Simulation summary

FePtNi2 in Pmmm, (110) surface, 6.2 Å film / PET-OMat-S (machine-learned potential) / specific surface energy 1.81 J m⁻²
cuprite-type silver oxide, (1 1 1) surface plane, 5.4 Å thick film / PBE+D4 / electron affinity χ 4.67 eV
In2CS in R3m, Hg atom occupying an In lattice site (3-fold site), doped with 25% mercury / RPBE / calculated electronic gap between occupied and empty levels 0.000 eV
WZ aluminum arsenide / DFT (r2SCAN) / calculated smallest direct gap 2.289 eV; vs measured: AlAs (phase not stated): smallest direct gap = 3.13 eV (4 K)
HfO2 in P42/nmc / DFT (PBEsol) (remark: doubtful) / mean NN distance 2.051 angstrom / closest atom–atom distance 2.051 angstrom
ε-bismuth oxide, (0 0 1) surface plane, 5.6 Å thick film / HSE06@PBE / ionization energy 7.22 eV
zinc-blende GaSb in F-43m, (110) surface, 8.6 Å film / PBE+D3(BJ) / electron affinity χ 3.93 eV; vs measured: electron affinity = 4.06 eV (single crystal, (110) face, photoelectric threshold minus gap)
Mn2AgAl in P4/mmm, Cu atom occupying a Mn lattice site, doped with 25% copper / DFT (PBE) (remark: not the ground state) / electronic DOS in a window of about ±0.4 eV centered on the Fermi energy 0.685 states/eV per atom / degree of spin polarisation around E_F -44.19 % / total spin magnetic moment of the cell 9.519 Bohr magnetons / maximum site-projected spin moment 3.352 Bohr magnetons
HfNbCN in R3m, neutral N-on-C antisite defect, 28 atoms per supercell, pure elements as reference / DFT (PBEsol) / energy of formation -1.50 eV
TaGeSi in P3_212, (0001) surface plane, 11.2 Å thick film / DFT (PBE) / calculated band gap 0.00 eV; vs measured: bulk TaGeSi (phase not stated): band gap = 0 eV (metallic, no gap)
Ga3NAs2 in P3m1, (11-20) surface plane, 5.6 Å thick film / DFT (PBE) / electron affinity χ 4.34 eV
ordered Mg0.5Cd0.5Te in I-42d, (1 1 0) surface plane, 9.1 Å thick film / DFT (PBEsol) / electron affinity χ 3.64 eV
Co2NiSi6 in I4/mmm / DFT (PBE) / ΔE_f -0.44 eV/atom
Ta2NbSi6 in C222 / RPBE (remark: doubtful: it includes the strain energy of another functional's geometry) / ΔE_f -0.46 eV/atom
NiCuZn2 in Pmmm, (1 1 0) surface plane, 6.3 Å thick film / DFT (PBEsol) / mean NN distance 2.485 angstrom / slab thickness d between the centres of the outermost atoms 4.388 angstrom / closest atom–atom distance 2.423 angstrom
sulvanite-type copper niobium sulfide, Ir atom occupying a Nb lattice site, 1 in every 4 substituted / HSEsol / calculated maximum gap around the Fermi energy 1.295 eV / calculated electronic gap between occupied and empty levels 1.295 eV